Calculated properties

[PBEsol ΔSCF on HSE06 geometries] GeO2 on Ge(001), Ge atom (bonded to 4 Ge at 2.43 to 2.46 Å; 2.8 Å from the defect's centre; 8.0 Å into the Ge from the interface) at interstitial H (charge -1; 7.8 Å into the Ge from the interface) in a stack (remark: atoms' shifts narrowly missed their lab check; one small model of the interface): Ge 2p core-level shift relative to the same atom in the defect-free structure = -0.33 eV, Ge 2p ΔBE, initial-state part (with defect minus without, same atom) = -0.29 eV, ΔEB^final(Ge 2p), screening term only, vs. the same atom without the defect = -0.04 eV